{"compound": "rock-salt MgO supercell with 2 of its 16 Mg atoms replaced by Be", "system": "stress-free, lowest-energy arrangement identified", "method": "LDA", "remark": "not checked against measurements", "energy with respect to 0.875 rock-salt MgO + 0.125 wurtzite BeO [meV per formula unit]": 182.4}